With PBEsol, we obtain for a single Nb adatom at a close-packed step of Nb(110) (remark: the same calculation in r2SCAN+rVV10 missed its lab check on metal adatoms) an adsorption energy at the step's foot, from the free atom (negative if bound) of -7.257 eV.